First-principles data

[r2SCAN+rVV10] MoB₆O₁₂ (R3̄, no. 148): density = 2.87 g/cc, formation energy with respect to competing phases = 88 meV/atom, cohesive energy = 6.50 eV per atom
[r2SCAN+rVV10] Cd₃Si₂Se₆ (P3̄1c, no. 163): compression modulus = 44 GPa
[r2SCAN] TaAu2 (I4/mmm), (001) surface: vacuum work function = 4.40 eV
[HSE06] NbTa₂AlBa₃O₁₂ (C2/m, no. 12): calculated bandgap = 3.93 eV
[r2SCAN] AlPt₄Mn₃ (I4/mmm, no. 139): largest atomic magnetic moment = 4.03 μ_B, volume magnetization μ_0M = 0.00 T, magnitude of the spin polarisation P at the Fermi energy = 0.00 %, magnetic energy difference ΔE = E_other − E_FM (lowest-energy other order) = -136 meV per magnetic atom
[HSE06] GaZn₂AgO₄ (I4̄2m, no. 121): magnetization M = 0.00 μB/atom
[r2SCAN] BaThSc2PtGeN (P4/nmm): heat of formation = -1.28 eV per atom
[HSE06] BiLi₂SbO₆ (P222₁, no. 17): calculated bandgap = 2.73 eV
[r2SCAN+rVV10] Sn₃LiNaO₇ (P1̄, no. 2): atomic volume = 13.1 A^3/atom
[r2SCAN+rVV10] Mo₂BaRb₂O₈ (0001) (R3̄m, no. 166) (remark: the crystal distorts in a learned potential): ionization energy (IE) calculated with a semilocal XC functional = 5.57 eV, E_vac − E_CBM (semilocal DFT) = 0.65 eV
[r2SCAN] NiCu4Be4Tl (P4/nmm) (remark: the magnetic order is undecided): magnetization M = 0.02 μB/atom
[r2SCAN] Al₅Co₆Y₇ (001) (C2/m, no. 12): γ_surf = 1.31 J/m²
[r2SCAN+U] Tl2Ti5O11 (P21/m): magnetization M = 0.00 μB/atom
[r2SCAN+rVV10] Zn₂NiB₂F₁₄ (R3̄, no. 148): atomic volume = 11.2 A^3/atom
[the study of a defect (r2SCAN, against HSE06's band edges)] HfHgCuLiO₄ (P2/m, no. 10), nickel substitutional on copper (NiCu): E_form (mid-gap Fermi level, growth conditions favoring the defect) = 1.51 eV
[r2SCAN] HgPd₈K₃ (R3m, no. 160): compression modulus = 79 GPa